Computed values

| Formula | Symmetry | System | Method | Result |
|---|---|---|---|---|
| Zr2IClBr4 | Pm, no. 6 | - | r2SCAN+D3(BJ) | lowest zone-center optical phonon frequency (negative if imaginary) 41.94 cm⁻¹ |
| TiNb2N | P4/nmm, no. 129 | on the lattice of HfNb2N | DFT (PBEsol) | lowest zone-center optical phonon frequency (negative if imaginary) 78.18 cm⁻¹ |
| SnGe4S2Se3 | R3m, no. 160 | - | PET-OMat-S (machine-learned potential) | lowest zone-center optical phonon frequency (negative if imaginary) 36.28 cm⁻¹ |
| Sr2AsCl | R-3m, no. 166 | - | DFT (r2SCAN) | lowest zone-center optical phonon frequency (negative if imaginary) 88.27 cm⁻¹; lattice thermal conductivity (κxx + κyy + κzz)/3 at 300 K 1.438 W m-1 K-1; lattice contribution to the thermal conductivity normal to the c axis at 300 K 1.683 W m-1 K-1; lattice thermal conductivity κL along c at 300 K 0.946 W m-1 K-1; orientation-averaged phonon thermal conductivity at 300 K for isotopically pure material 1.443 W m-1 K-1 |
| Heusler TiCo2Al | - | +2% uniaxial strain along [110], other dimensions held | DFT (r2SCAN) | lowest zone-center optical phonon frequency (negative if imaginary) 222.3 cm⁻¹ |
| HgZn2Te3 | P3m1, no. 156 | - | DFT (r2SCAN) | lowest zone-center optical phonon frequency (negative if imaginary) 24.15 cm⁻¹ |
| Ta2CoAl3 | R-3m, no. 166 | +1% uniaxial strain along [11-20], other dimensions held | SevenNet-l3i5 (machine-learned potential) | lowest zone-center optical phonon frequency (negative if imaginary) 63.42 cm⁻¹ |
| CaPtGeSi2 | I4mm | - | DFT (PBEsol) | lowest zone-center optical phonon frequency (negative if imaginary) 99.01 cm⁻¹; phonon-limited in-plane resistivity ρab at 300 K 23.84 μΩ·cm; phonon contribution to the c-axis resistivity at 300 K 32.16 μΩ·cm; λ 0.473; electronic mean free path at T = 300 K 7.592 nm |
| YGaO3 | R32 | - | r2SCAN+D3(BJ)-ATM | lowest zone-center optical phonon frequency (negative if imaginary) 130.6 cm⁻¹; average high-frequency dielectric constant 4.063; polarization-averaged long-wavelength refractive index 2.016; linear birefringence (e-ray index minus o-ray index) -0.075 |
| RhAu | I41/amd, no. 141 | - | DFT (PBEsol) | lowest zone-center optical phonon frequency (negative if imaginary) 127.2 cm⁻¹ |
| RhPt3 | Pm-3m, no. 221 | - | vdW-DF | lowest zone-center optical phonon frequency (negative if imaginary) 111.2 cm⁻¹ |
| LiZn2ScSe4 | I-42m, no. 121 | at 1.5 GPa | DFT (PBEsol) | lowest zone-center optical phonon frequency (negative if imaginary) 57.97 cm⁻¹; average high-frequency dielectric constant 6.491; polarization-averaged long-wavelength refractive index 2.548; linear birefringence (e-ray index minus o-ray index) 0.074 |
| MgBeGe2P4 | I-4, no. 82 | +2% biaxial strain in the (110) plane, other dimensions held | DFT (r2SCAN) | lowest zone-center optical phonon frequency (negative if imaginary) 128.7 cm⁻¹ |
| CaLaAgGa | F-43m, no. 216 | - | PET-OMat-S (machine-learned potential) | lowest zone-center optical phonon frequency (negative if imaginary) 74.38 cm⁻¹ |
| PtNiGeSi | Pmm2 | at 2.5 GPa | DFT (r2SCAN) | lowest zone-center optical phonon frequency (negative if imaginary) 126.9 cm⁻¹ |
| CdBe7S5Se3 | P3m1 | +1.5% biaxial strain in the (0001) plane, other dimensions held | DFT (PBEsol) | lowest zone-center optical phonon frequency (negative if imaginary) 38.65 cm⁻¹; average high-frequency dielectric constant 5.804; polarization-averaged long-wavelength refractive index 2.409; linear birefringence (e-ray index minus o-ray index) 0.044 |
| Fe2Mn2Al | R-3m, no. 166 | - | DFT (PBEsol) | lowest zone-center optical phonon frequency (negative if imaginary) 220.1 cm⁻¹ |
| full-Heusler Co2MnSb | - | at 6 GPa | DFT (PBEsol) | lowest zone-center optical phonon frequency (negative if imaginary) 211.6 cm⁻¹ |
| MgZn7S4Se4 | P3m1, no. 156 | - | DFT (PBEsol) | lowest zone-center optical phonon frequency (negative if imaginary) 25.74 cm⁻¹; average high-frequency dielectric constant 6.401; lattice thermal conductivity (κxx + κyy + κzz)/3 at 300 K 9.825 W m-1 K-1; lattice contribution to the thermal conductivity normal to the c axis at 300 K 11.13 W m-1 K-1; lattice thermal conductivity κL along c at 300 K 7.218 W m-1 K-1; orientation-averaged phonon thermal conductivity at 300 K for isotopically pure material 10.22 W m-1 K-1 |
| NaCdPO4 | I-4, no. 82 | +1.5% biaxial strain in the (100) plane | DFT (PBEsol) | lowest zone-center optical phonon frequency (negative if imaginary) 102.7 cm⁻¹; average high-frequency dielectric constant 2.595; polarization-averaged long-wavelength refractive index 1.611 |
| ilmenite-type LiNbO3 | - | +2% biaxial strain in the (11-20) plane | DFT (PBEsol) | lowest zone-center optical phonon frequency (negative if imaginary) 132.0 cm⁻¹ |
| Ga5N4P | Imm2 | - | hybrid DFT (HSE06) | lowest zone-center optical phonon frequency (negative if imaginary) 108.8 cm⁻¹ |
| La6InAgZn4 | I4/mmm, no. 139 | +2.4% uniaxial strain along [001], other dimensions held | DFT (PBEsol) | lowest zone-center optical phonon frequency (negative if imaginary) 27.95 cm⁻¹ |
| ZrZn2Sb | I-4m2, no. 119 | - | MACE-MPA-0 (machine-learned potential) | lowest zone-center optical phonon frequency (negative if imaginary) 89.77 cm⁻¹ |
| Ga2Te5 | I4/m, no. 87 | +3.6% shear strain between [001] and [110] | DFT (r2SCAN) | lowest zone-center optical phonon frequency (negative if imaginary) 65.82 cm⁻¹; average high-frequency dielectric constant 12.11; polarization-averaged long-wavelength refractive index 3.480 |
| AlB2-type ScB2 | P6/mmm, no. 191 | +0.8% biaxial strain in the (0001) plane | hybrid DFT (HSE06) | lowest zone-center optical phonon frequency (negative if imaginary) 417.1 cm⁻¹ |
| BaZrN2 | P4/nmm, no. 129 | - | DFT (r2SCAN) | lowest zone-center optical phonon frequency (negative if imaginary) 78.06 cm⁻¹; average high-frequency dielectric constant 6.764; polarization-averaged long-wavelength refractive index 2.601 |
| RbMgTlF4 | I4mm | -1.2% biaxial strain in the (001) plane | DFT (r2SCAN) | lowest zone-center optical phonon frequency (negative if imaginary) 54.70 cm⁻¹; average high-frequency dielectric constant 2.649; polarization-averaged long-wavelength refractive index 1.628; linear birefringence (e-ray index minus o-ray index) -0.060 |
| Mg4SeTe3 | P-4m2, no. 115 | - | DFT (r2SCAN) | lowest zone-center optical phonon frequency (negative if imaginary) 47.68 cm⁻¹; lattice thermal conductivity (κxx + κyy + κzz)/3 at 300 K 11.68 W m-1 K-1; lattice contribution to the thermal conductivity normal to the c axis at 300 K 12.60 W m-1 K-1; lattice thermal conductivity κL along c at 300 K 9.853 W m-1 K-1; orientation-averaged phonon thermal conductivity at 300 K for isotopically pure material 12.35 W m-1 K-1 |
| K3SbTe4 | I-43m | - | PET-OMat-S (machine-learned potential) | lowest zone-center optical phonon frequency (negative if imaginary) 33.41 cm⁻¹ |
| CsAsF6 | R-3m, no. 166 | - | DFT (PBEsol) | lowest zone-center optical phonon frequency (negative if imaginary) 33.50 cm⁻¹ |
| Ba2Al3Sn | Pmm2, no. 25 | - | PET-OMat-S (machine-learned potential) | lowest zone-center optical phonon frequency (negative if imaginary) 62.89 cm⁻¹ |